Computed values

At the r2SCAN+U+rVV10 level, fresnoite-type Rb₂V₃O₈ shows an incompressibility of 44 GPa.

At the r²SCAN level, Sr₅LaO₆ (space group C2/m) shows an incompressibility of 99 GPa.

According to r²SCAN, Si3C (space group P-4m2) has an incompressibility of 131 GPa.

At the r2SCAN+U level, Na₂CoGaO₄ (space group R3̄m) shows an incompressibility of 148 GPa.